Calculations on the (110) surface of ZrPN3 in No. 15 (N-terminated, with Zr beneath) with r²SCAN yield a filled surface states above valence top of 0.30 eV and a tensile surface stress averaged over directions of 2.9 N/m.
Calculations on the (001) surface of Ba2NiO4 in No. 139 (BaO-terminated, with NiO2 beneath) with r²SCAN yield a work function of 3.09 eV.